Calculated properties

PET-OMAD-S (machine-learned potential) predicts that MgPdAu6 (I4/mmm) has a c$_{44}$ of 39.45 GPa, a Voigt-Reuss-Hill Poisson ratio ν$_{VRH}$ of 0.394, an aggregate compressional wave velocity V$_{P}$ of 3.441 km s⁻¹, a shear sound speed (polycrystalline) of 1.442 km s⁻¹ and an elastic Debye temperature θ$_{D}$ of 190.7 K.

PBEsol predicts that a substitutional Cr impurity at the vanadium site (8-fold site) in V$_{5}$BGe$_{3}$ (P6$_{3}$/mcm) (1 in 20) has a mean density of states in a window of roughly ±0.4 eV centred on E$_{F}$ of 0.765 states/eV per atom.

HSE06 predicts that the (11$\bar{2}$0) face of YLuO$_{3}$ (R3c) (5.7 Å film) has a theoretical direct band gap of 4.856 eV.

r2SCAN gives the (110) surface of La2STe2 (Cmc21) (8.7 Å film) an ionization energy of 5.07 eV.

PET-MAD-S 1.6 (machine-learned potential) predicts that Ca substituting for Mg (next to 8 Pt and 4 Zn) in Mg3Pt4Zn (C2/m) (1 in 12) has a ΔE$_{sub}$ of 0.68 eV.

PBEsol gives a neutral Ga vacancy (site 1 of 4) in InGa2P3 (P3m1) (36-atom cell) (remark: doubtful) a total magnetization of the cell of 0.203 μB and a largest atomic spin magnetic moment of 0.023 μB.

MACE-MPA-0 (machine-learned potential) gives the (010) surface of LaAuS2 (C2/m) (4.6 Å film) a surface formation energy of 0.41 J m⁻².

HSEsol+SOC predicts that the (010) face of CsHIF$_{7}$ (P$\bar{1}$) (15.5 Å film) has an ionization energy of 9.26 eV.

HSE06 gives Ca$_{4}$AuAg$_{2}$In (R$\bar{3}$m) a mean density of states in a window of roughly ±0.4 eV centred on E$_{F}$ of 0.462 states/eV per atom.

LDA gives SrAl$_{4}$O$_{7}$ (strontium dialuminate) (C2/c) (remark: doubtful: it includes the strain energy of another functional's geometry) a ΔE$_{f}$ of -3.42 eV per atom.

HSE03 predicts that the (11$\bar{2}$0) face of BaSrPt (P3m1) (4.4 Å film) has an electron affinity of 2.33 eV.

PBEsol predicts that the (100) face of SrSnS$_{2}$ (P2$_{1}$/m) (8.4 Å film) has an electron affinity of 3.17 eV.

r2SCAN gives a substitutional Mo impurity at the Ga site in α-copper gallium oxide (14.3% Mo) (remark: doubtful: two programs disagree under PBEsol) a largest atomic spin magnetic moment of 2.486 μB.

LDA gives a (110)-oriented film of PtCuAl (about 8 Å thick, with Ni for the outermost Cu) a WF of 4.98 eV.

r2SCAN+D3(BJ) predicts that a substitutional As impurity at the S site (next to 2 Mo and 1 V) in ZrMo$_{2}$VS$_{8}$ (Pmm2) (1 in 16) has a ΔE$_{sub}$ of 1.88 eV.

HSE06 predicts that the (010) face of FeAuSb$_{4}$ (P2$_{1}$/c) (12.8 Å film) has a theoretical band-gap energy of 0.00 eV.

PBEsol predicts that the (001) surface of BaMoO4 (P21/m) (14.9 Å film) has an ionization energy of 5.66 eV.

r2SCAN predicts that Ag2ClBr (Fmm2) has a theoretical band-gap energy of 1.74 eV.

optB88-vdW gives ZrTiSn$_{2}$S$_{4}$Se$_{4}$ (P$\bar{1}$) (remark: doubtful: it includes the strain energy of another functional's geometry) a ΔE$_{f}$ of -0.93 eV per atom.

BLYP gives the (11$\bar{2}$0) face of MgBe$_{2}$P$_{2}$ (P$\bar{3}$m1) (10.9 Å film) an electron affinity of 3.41 eV.

LDA predicts that the (100) face of SrPdSb (I4$_{1}$md) (4.5 Å film) (remark: doubtful: it includes the strain energy of another functional's geometry) has a surface formation energy of 0.88 J m⁻².

LDA predicts that a 2D form of Mg$_{2}$VBr$_{6}$ (C2/m) (2 layers) (remark: doubtful: differences from other cells or methods may come from unequal k-meshes, smearings or other settings) has an electron effective mass of 1.77 m0.

r2SCAN+rVV10 gives the (101) face of La$_{2}$Hf$_{2}$O$_{5}$Se$_{2}$ (I4/mmm) (4.0 Å film) an ionization energy of 5.16 eV.

HSEsol gives Zr$_{2}$CrWTa$_{4}$C$_{8}$ (P$\bar{1}$) a mean density of states in a window of roughly ±0.4 eV centred on E$_{F}$ of 0.241 states/eV per atom, an electron spin polarization in an energy window around E$_{F}$ of -6.06 % and a largest atomic spin magnetic moment of 2.578 μB.